formula & space group & method & average net Bader charge per Pu atom [e] & average net Bader charge per W atom [e] & average net Bader charge per C atom [e] \\
\hline
orthorhombic PuWC$_{2}$ & Pnma & r2SCAN meta-GGA & 1.65 & 1.55 & -1.60 \\